Compound & Case & Functional & Remark & Bond dissociation energy at 0 K [eV] \\
\hline
the gas-phase dissociation Bi(SiH3)3 → Bi(SiH3)2 + SiH3 & - & B2GP-PLYP-D3(BJ)//ωB97X-D3(BJ) & not checked against measurements & 2.31 \\
TiF$_3$(NH$_3$) → TiF$_2$(NH$_3$) + F (gas phase) & - & PBE0-D3(BJ)//ωB97X-D3(BJ) & not checked against measurements & 5.96 \\
RuH(PF$_3$)$_3$ → Ru(PF$_3$)$_3$ + H (gas phase) & - & r2SCAN-D4//ωB97X-D3(BJ) & not checked against measurements; a ground state's spin is unsure & 2.81 \\
PH$_2$I → PHI + H (gas phase) & - & CCSD(T)//ωB97X-D3(BJ) & not checked against measurements & 3.25 \\
gas-phase dissociation ZnMe(StBu) → Zn(StBu) + CH3 & - & ωB97M-V//ωB97X-D3(BJ) & not checked against measurements & 3.15 \\
gas-phase dissociation BMe2(NHtBu) → BMe(NHtBu) + CH3 & - & r2SCAN-D4//ωB97X-D3(BJ) & not checked against measurements & 3.91 \\
BH$_2$(PH$_3$) → BH(PH$_3$) + H (gas phase) & - & r2SCAN-D4//ωB97X-D3(BJ) & not checked against measurements & 4.03 \\
gas-phase dissociation n-C6H14 → CH3CH2CH2CH2CH2 + CH3 & parent molecule: hexane & B2GP-PLYP-D3(BJ)//ωB97X-D3(BJ) & not checked against measurements & 3.69 \\
gas-phase dissociation HfF4(NMe3) → HfF3(NMe3) + F & - & ωB97M-V//ωB97X-D3(BJ) & not checked against measurements & 7.09 \\
RhF(OH) → Rh(OH) + F (gas phase) & - & ωB97M-V//ωB97X-D3(BJ) & not checked against measurements & 4.31 \\
WSCl → WS + Cl (gas phase) & - & CCSD(T)//ωB97X-D3(BJ) & not checked against measurements; a ground state's spin is unsure & 4.57 \\
gas-phase dissociation HfCl2(NEtMe) → HfCl(NEtMe) + Cl & - & B2GP-PLYP-D3(BJ)//ωB97X-D3(BJ) & not checked against measurements; the spin-orbit correction may lower a closed shell slightly too much & 5.18 \\
the gas-phase dissociation CClBr → CCl + Br & - & ωB97M-V//ωB97X-D3(BJ) & not checked against measurements & 2.56 \\
dissociation of RuF2(NH2) into RuF(NH2) and F in the gas phase & - & r2SCAN-D4//ωB97X-D3(BJ) & not checked against measurements; a ground state's spin is unsure & 4.13 \\
gas-phase dissociation Mo(O)MeCl → Mo(O)Me + Cl & - & PBE0-D3(BJ)//ωB97X-D3(BJ) & not checked against measurements & 4.63 \\
bond scission in a free SiCl$_3$(NH$_3$) molecule to form SiCl$_3$ and NH$_3$ & - & CCSD(T)//ωB97X-D3(BJ) & not checked against measurements & 0.27 \\